Computed values

K₂Sn₂BiAs [No. 4] was studied in DFT-r2SCAN, where its theoretical energy gap equals 0.24 eV. Within DFT-HSE06, SrCa₂Mg₆N₆ [No. 164] is found to have a theoretical energy gap of 3.04 eV. Within DFT-HSE06, ZrGeTe₃Se [No. 36] is found to have a theoretical energy gap of 0.93 eV. Within DFT-r2SCAN, Ba₂Rh₃Cd [No. 166] is found to have a theoretical energy gap of 0.00 eV. ordered Cs₀.₅Li₀.₅Cl [No. 15] was studied in DFT-PBEsol, where its theoretical energy gap equals 5.16 eV. NaLiGa2Te4 [I-4] was studied in DD-r2SCANH with spin-orbit coupling, where its theoretical energy gap equals 2.61 eV. Within DD-r2SCANH with spin-orbit coupling, BST50 [No. 8] is found to have a theoretical energy gap of 4.04 eV. In the lab, Ba0.5Sr0.5TiO3 (alloy, Pm-3m) shows an optical gap of 3.96 eV (film). LaAcCl₄F₂ [No. 187] was studied in r2SCAN+rVV10, where its theoretical energy gap equals 4.56 eV.